* 4H-silicon carbide, beryllium-magnesium pair (BeSi–MgSi), hh configuration (hexagonal Si site + hexagonal Si site), total magnetic moment 1 μB for q = -1 and 0 μB for q = -2, metastable configuration for q = -2: hybrid DFT (HSE06) (remark: the spin is unsure) mass-weighted lattice relaxation ΔQ between the -1 and -2 charge states 0.83 amu^½ Å, maximum ionic displacement between the -1 and -2 charge states 0.08 angstrom
* wurtzite GaN (P63mc), As on N's site next to a vacancy of N, net spin 0 μB at charge +1 and 1 μB at charge 0, in a metastable form at charge +1: DFT (r2SCAN) mass-weighted lattice relaxation ΔQ between the +1 and 0 charge states 3.06 amu^½ Å, maximum ionic displacement between the +1 and 0 charge states 0.20 angstrom
* α-quartz silica (P3_221, trigonal), phosphorus-tin pair (PSi–SnSi), net spin moment: 1 μB for charge 0, 0 μB for charge -1, metastable defect configuration for charge 0: hybrid DFT (HSE06) mass-weighted lattice relaxation ΔQ between the 0 and -1 charge states 7.11 amu^½ Å, maximum ionic displacement between the 0 and -1 charge states 0.91 angstrom
* beta-Si3N4 (P63/m), Ti on Si's site next to interstitial H, net spin 1 μB at charge 0 and 0 μB at charge -1, in a metastable form at charge 0: DD-r2SCAN mass-weighted lattice relaxation ΔQ between the 0 and -1 charge states 3.38 amu^½ Å, maximum ionic displacement between the 0 and -1 charge states 1.18 angstrom